Calculated properties

Calculations on YFeSi [P4/nmm] with r²SCAN yield a magnetic-moment-induced volume change ΔV/V of 4.65 % and a magnetic deformation Σ_M of 3.91 %.